Simulation summary

Y5Zr2BCl12 [P-1]
functional: r²SCAN+rVV10
atomic volume: 24.1 Å3/atom

Co2Pt2N [I4/mmm]
functional: r2SCAN meta-GGA
atomic volume: 11.9 Å3/atom